Calculations on Mg$_{4}$Pd$_{2}$Ag$_{3}$ [P$\bar{3}$m1] with MACE-MPA-0 (machine-learned potential) yield a lowest ω$_{opt}$(Γ) (< 0 if imaginary) of 55.75 cm⁻¹.
Calculations on RuRh$_{5}$Al$_{6}$ [Immm] with PET-OMat-S (machine-learned potential) yield a lowest ω$_{opt}$(Γ) (< 0 if imaginary) of 132.9 cm⁻¹.
With MACE-MPA-0 (machine-learned potential), we obtain for BeCdHgS$_{3}$ [P3m1] a lowest ω$_{opt}$(Γ) (< 0 if imaginary) of 27.28 cm⁻¹.
With EAM (force field), we obtain for Co$_{2}$Ni$_{3}$Cu [P$\bar{3}$m1] a lowest ω$_{opt}$(Γ) (< 0 if imaginary) of 117.1 cm⁻¹.
With PET-OMat-S (machine-learned potential), we obtain for PtNi2B [Cmcm] a lowest ω$_{opt}$(Γ) (< 0 if imaginary) of 79.08 cm⁻¹.
Calculations on Ti$_{4}$CoGe$_{3}$ [I4/mcm] with PBEsol yield a lowest ω$_{opt}$(Γ) (< 0 if imaginary) of 87.11 cm⁻¹.
Calculations on ordered AlP$_{0.5}$As$_{0.5}$ [Pca2$_{1}$] with PBEsol yield a lowest ω$_{opt}$(Γ) (< 0 if imaginary) of 90.43 cm⁻¹.
With PBEsol, we obtain for CoPTe [Pca2$_{1}$] a lowest ω$_{opt}$(Γ) (< 0 if imaginary) of 118.2 cm⁻¹.
Calculations on Ag2SiS3 [Cmc21] with PBEsol yield a lowest ω$_{opt}$(Γ) (< 0 if imaginary) of 30.59 cm⁻¹.
With MACE-MPA-0 (machine-learned potential), we obtain for TaCuZn$_{2}$ [P4/mmm] a lowest ω$_{opt}$(Γ) (< 0 if imaginary) of 108.9 cm⁻¹.
Calculations on Ag7Cu3 [P4/mmm] with MACE-MPA-0 (machine-learned potential) yield a lowest ω$_{opt}$(Γ) (< 0 if imaginary) of 36.27 cm⁻¹.
Calculations on Ca$_{2}$Pd$_{3}$ [Cmce] with PBEsol yield a lowest ω$_{opt}$(Γ) (< 0 if imaginary) of 37.63 cm⁻¹.
Calculations on TlCl$_{2}$Br [Cm] with rVV10 yield a lowest ω$_{opt}$(Γ) (< 0 if imaginary) of 33.66 cm⁻¹.
With PET-MAD-S 1.6 (machine-learned potential), we obtain for Pb4SSe3 [C2/m] a lowest ω$_{opt}$(Γ) (< 0 if imaginary) of 37.29 cm⁻¹.
Calculations on NiAu4Ag [P4/mmm] with EAM (force field) yield a lowest ω$_{opt}$(Γ) (< 0 if imaginary) of 44.39 cm⁻¹.
With PET-OMat-S (machine-learned potential), we obtain for Cr2Fe5 [I4/mmm] a lowest ω$_{opt}$(Γ) (< 0 if imaginary) of 84.12 cm⁻¹.